Computed values

[OFR2] CuZrF6 (I4/m): net spin moment = 0.12 μB per atom
[LAK] Au₃CuNi₈ (P6̄m2): net spin moment = 0.51 μB per atom
[DFT (LDA)] GaNiPtRh (F4̄3m), under biaxial strain of +2.25% in the (110) plane, other dimensions fixed: net spin moment = 0.21 μB per atom
[DFT-PBEsol] CrV2MoO6 (R3), -2.4% biaxial strain in the (0001) plane: net spin moment = 0.06 μB per atom
[DFT-PBEsol] Ce2Ag2O2TeS (Imma): net spin moment = 0.25 μB per atom
[vdW-DF-C09] V2MoSe2Te4 (P3m1): net spin moment = 0.20 μB per atom
[rMS-RPBEl] CrNbHf₄N₆ (Amm2): net spin moment = 0.28 μB per atom
[DFT (LDA)] Sn₂Fe₃Ge (P6/mmm), ↑↑ spin arrangement: net spin moment = 0.74 μB per atom
[DFT (LDA)] FeBe₅ (F4̄3m), -3% uniaxial strain parallel to [001]: net spin moment = 0.18 μB per atom
[DFT-PBEsol] RuSn₂HfBa₄O₁₂ (R3̄m): net spin moment = 0.10 μB per atom
[BEEF-vdW] V₃As₂ (P4/m): net spin moment = 0.16 μB per atom
[optB88-vdW+U] Ni₂CdBr₆ (P3̄1m): net spin moment = 0.44 μB per atom
[DFT (r2SCAN)] Ga₅Mn₂Sc (I4/mmm), FM state: net spin moment = 0.70 μB per atom
[rev-vdW-DF2] Pt₂VS₃Se₃ (Cm): net spin moment = 0.10 μB per atom
[hybrid DFT (HSE06)] V₃Ti₃C₄ (P3m1): net spin moment = 0.14 μB per atom
[TASK] Ni₃Pt₄Mn (I4/mmm) (remark: doubtful): net spin moment = 0.99 μB per atom
[PBEsol+SOC] CuAs2O6 (P-1): net spin moment = 0.11 μB per atom
[hybrid DFT (HSE06)] Hf2MnSe3S3 (Cm): net spin moment = 0.33 μB per atom
[DFT-PBEsol] vanadium dioxide (I4₁/a), at the lattice parameters of NbO₂: net spin moment = 0.33 μB per atom
[N12] MgAg2MnO4 (P2/m), -2.25% biaxial strain in the (001) plane, other dimensions held: net spin moment = 0.38 μB per atom
[BEEF-vdW] Ru6Cd5P (Immm), at 5 GPa: net spin moment = 0.23 μB per atom
[rVV10] Fe2Sb3 (R-3c), +1.5% biaxial strain in the (0001) plane: net spin moment = 0.27 μB per atom
[DFT (r2SCAN)] ULi₃O₄ (P2/c): net spin moment = 0.12 μB per atom
[DFT-PBEsol] Mn6Si (R-3m): net spin moment = 0.68 μB per atom
[DFT-PBEsol] Al₂Co₅V (R3̄m) (remark: doubtful: a reported test of magnetic order or of stability may not show what is said of it): net spin moment = 0.64 μB per atom
[DFT-PBEsol] Ni₈PtFeMn₂ (Cm), -1.6% isotropic strain within the (100) plane: net spin moment = 1.18 μB per atom
[hybrid DFT (HSE06)] VFeSc₂O₆ (R3), under biaxial strain of -2.4% in the (0001) plane, other dimensions fixed: net spin moment = 0.70 μB per atom
[hybrid DFT (HSE06)] Ag₃CeAs₂ (P3̄m1), at the lattice parameters of CeAg₃Sb₂: net spin moment = 0.17 μB per atom
[DFT (LDA)] full-Heusler Co₂CrGe, -4.5% isotropic strain within the (110) plane: net spin moment = 0.91 μB per atom
[hybrid DFT (HSE06)] ScVO₃ (P6₃/mmc): net spin moment = 0.40 μB per atom
[DFT (r2SCAN)] Al₂Ru₂Ce₂C (C2/m), -1% uniaxial strain parallel to [100] (remark: doubtful: the cells may be in different spin or electronic states, so their differences needn't come from the stated change): net spin moment = 0.23 μB per atom
[mBEEF] PbMn4Se2Te3 (I-4m2): net spin moment = 2.00 μB per atom